First-principles data

With r2SCAN ΔSCF, we obtain for the Ge-Ga pair (Ge_Zr–Ga_Zr) in monoclinic zirconium dioxide in P2_1/c, monoclinic (charge -1, atom: Ge with 6 O at 1.87 to 2.28 Å, part of the defect) (remark: such values missed their lab check) a core-level Ge 2p binding-energy shift (relative to Ge on Zr's site at charge 0) of -0.22 eV, an initial-state part of the Ge 2p shift (relative to Ge on Zr's site at charge 0) of -0.24 eV and a final-state (screening) part of the Ge 2p shift (relative to Ge on Zr's site at charge 0) of 0.02 eV.
Calculations on a Ge atom (bonded to 1 H at 1.66 Å and 4 Ge at 2.43 to 2.78 Å; bonded to the added H; 6.8 Å into the Ge from the interface) at interstitial H (charge -1; 7.8 Å into the Ge from the interface) in a stack of GeO2 on (001)-oriented Ge with PBEsol ΔSCF on HSE06 geometries (remark: atoms' shifts narrowly missed their lab check; one small model of the interface) yield a core-level Ge 2p binding-energy shift (relative to the mean line inside the Ge without the defect) of -0.43 eV, an initial-state part of the Ge 2p shift (relative to the mean line inside the Ge without the defect) of -0.47 eV and a final-state (screening) part of the Ge 2p shift (relative to the mean line inside the Ge without the defect) of 0.04 eV.
With HSE06 ΔSCF, we obtain for a Ge atom (bonded to 1 N at 1.92 Å and 3 Ge at 2.47 to 2.58 Å; bonded to the added N; 1.8 Å into the Ge from the interface) at a Ge dangling bond (backed by three Ge) with N in place of the Ge (charge -1; spin moment 1 μB; 1.2 Å into the Ge from the interface) in a stack of Al2O3 on Ge(001) (remark: atoms' shifts narrowly missed their lab check; one small model of the interface; the mean of any spin-split line) a core-level Ge 2p binding-energy shift (relative to the mean line inside the Ge without the defect) of -0.11 eV.
Calculations on Sc replacing Ge (Sc_Ge) in rutile germania (charge -1, atom: Ge with 6 O at 1.84 to 1.93 Å, 2.9 Å from the defect) with HSE06 ΔSCF on r2SCAN geometries (remark: such values missed their lab check) yield a core-level Ge 2p binding-energy shift (relative to the perfect crystal) of -0.51 eV.
With HSE06 ΔSCF on r2SCAN geometries, we obtain for the S-P pair (S_Ge–P_Ge) in diamond-cubic germanium (at the measured lattice, charge +1, atom: Ge with 1 S at 2.37 Å and 3 Ge at 2.42 to 2.47 Å, 2.4 Å from the defect) (remark: such values missed their lab check; one k-point can split like atoms by about 0.3 eV) a core-level Ge 2p binding-energy shift (relative to the perfect crystal) of 0.82 eV.
With PBEsol ΔSCF on r2SCAN geometries, we obtain for the Ge-Al pair (Ge_Ga–Al_Ga) in β-gallium(III) oxide (charge +1, on the Ga site with 6 O at 1.94 to 2.07 Å and the Ga site with 4 O at 1.84 to 1.87 Å, atom: Ge with 4 O at 1.77 to 1.78 Å, part of the defect) (remark: such values missed their lab check) a core-level Ge 2p binding-energy shift (relative to Ge on Ga's site at charge +1) of 0.00 eV.
With r2SCAN ΔSCF, we obtain for the Sc-Ge pair (Sc_Al–Ge_Al) in wurtzite aluminum nitride (charge -1, atom: Ge with 3 N at 1.99 Å, part of the defect) (remark: such values missed their lab check) a core-level Ge 2p binding-energy shift (relative to Ge on Al's site at charge +1) of -2.35 eV, an initial-state part of the Ge 2p shift (relative to Ge on Al's site at charge +1) of -2.11 eV and a final-state (screening) part of the Ge 2p shift (relative to Ge on Al's site at charge +1) of -0.24 eV.
With r2SCAN ΔSCF on HSE06 geometries, we obtain for a Ge atom (bonded to 2 Si at 2.40 to 2.55 Å and 1 Ge at 2.46 Å; 2.0 Å from the defect's centre; 6.3 Å into the Si0.5Ge0.5 from the interface) at a Ge vacancy (charge 0; 4.9 Å into the Si0.5Ge0.5 from the interface) in a stack of fully strained Si0.5Ge0.5 epilayer on (001)-oriented silicon (remark: atoms' shifts narrowly missed their lab check; one small model of the interface) a core-level Ge 2p binding-energy shift (relative to the same atom without the defect) of -0.17 eV.